{"compound": "Bi3SbTe6", "system": "neutral Sb-on-Bi antisite (site 1 of 3) in a sheet, 20-atom cell", "method": "DFT (LDA)", "theoretical widest band gap in the vicinity of the Fermi level [eV]": 0.669, "theoretical energy separation between the highest filled and lowest empty states [eV]": 0.669}
{"compound": "Al4BAs5", "space_group": "No. 8", "system": "neutral Al vacancy (site 4 of 4), supercell size: 30 atoms", "method": "DFT-r2SCAN", "avg. 1NN radial relaxation around the defect (+ outward, − inward) [Å]": -0.212, "largest atomic shift in the host crystal [Å]": 0.246}
{"compound": "pyrite-type ruthenium(IV) oxide", "system": "(001) surface plane, film thickness 7.2 Å", "method": "DFT-PBEsol", "mean nearest-neighbour distance [Å]": 1.904, "film thickness measured between the outermost atomic centers [Å]": 6.125, "minimum interatomic distance [Å]": 1.839}
{"compound": "ZrNbCN", "space_group": "P4/mmm", "system": "(110) surface, 4.6 Å film", "method": "DFT-PBE", "surface energy γ [J/m²]": 1.3}
{"compound": "WSSe", "space_group": "No. 164", "system": "two-dimensional structure, 3-layer-thick film", "method": "DFT (LDA)", "remark": "doubtful", "ionization potential [eV]": 4.7}
{"compound": "A-type lanthana", "system": "(0001) surface plane, film thickness 18.1 Å", "method": "DFT-PBEsol", "mean nearest-neighbour distance [Å]": 2.414, "film thickness measured between the outermost atomic centers [Å]": 16.23, "minimum interatomic distance [Å]": 2.334}
{"compound": "LiH", "space_group": "Fm-3m", "system": "(110) surface, 7.0 Å film", "method": "HSE03", "electron affinity [eV]": 1.0}
{"compound": "face-centered cubic copper", "system": "(001) surface plane, film thickness 5.4 Å", "method": "DFT (LDA)", "electron work function [eV]": 5.0, "experimental value": "work function 4.6 eV (single crystal, (001) face)"}
{"compound": "TaWSi4", "space_group": "No. 65", "system": "(010) surface plane, film thickness 15.9 Å", "method": "DFT-PBEsol", "electron work function [eV]": 4.3}
{"compound": "copper indium diselenide (CuInSe2)", "space_group": "No. 160", "method": "DFT-PBEsol", "lattice parameter a [Å]": 4.075, "cell length c [Å]": 20.00, "mass density [g/cc]": 5.825, "mean nearest-neighbour distance [Å]": 2.448, "minimum interatomic distance [Å]": 2.386, "experimental value": "CuInSe2 (chalcopyrite, I-42d): density 5.77 g/cm³"}
{"compound": "ordered Si0.5Ge0.5", "space_group": "No. 1", "system": "neutral Ge vacancy (site 2 of 5), 30-site supercell, μ_Ge at the Ge-rich limit", "method": "DFT-PBEsol", "remark": "doubtful: a label or description may not fit the structure that was computed", "defect formation energy [eV]": 2.7}
{"compound": "FeB-type titanium monosilicide", "space_group": "No. 62", "system": "(001) surface plane, film thickness 9.9 Å", "method": "DFT (LDA)", "electron work function [eV]": 4.3}
{"compound": "MnNiF4", "space_group": "No. 65", "system": "neutral F vacancy (next to 2 Mn and 1 Ni), 24-atom cell, μ_i = μ_i(pure element)", "method": "DFT-PBEsol", "defect formation energy [eV]": 4.6}
{"compound": "fcc gold", "system": "Co substitutional, substitution level 1/27", "method": "DFT-PBE", "density of electronic states g(E) within roughly 0.4 eV on either side of the Fermi level [states/eV per atom]": 0.459, "near-E_F spin polarization [%]": -25.55, "cell spin magnetic moment [Bohr magnetons]": 2.198, "max. atomic spin moment m_s [Bohr magnetons]": 2.050}
{"compound": "germanium monosulfide (GeS)", "space_group": "No. 160", "method": "GLLB-SC", "theoretical band gap [eV]": 0.4, "experimental value": "GeS (orthorhombic, Pnma): band gap 1.74 eV (4.2 K)"}
{"compound": "ordered Ta0.5Nb0.5Se4", "space_group": "No. 89", "system": "(100) surface plane, film thickness 6.0 Å", "method": "DFT (LDA)", "density of electronic states g(E) within roughly 0.2 eV on either side of the Fermi level [states/eV per atom]": 0.459}